r2SCAN ΔSCF run on InP, complex of silicon on the indium site and oxygen on the phosphorus site (Si_{In}–O_{P}), charge +2, atom: P with 1 Si at 2.30 Å and 3 In at 2.60 to 2.61 Å, 2.3 Å from the defect (remark: such values missed their lab check, which had only other elements; one k-point can split like atoms by about 0.3 eV) finished: P 2p core-level shift relative to the perfect crystal = 0.74 eV, initial-state contribution to the P 2p core-level shift relative to the perfect crystal = 0.67 eV, final-state relaxation contribution to the P 2p BE shift from the perfect-lattice value = 0.07 eV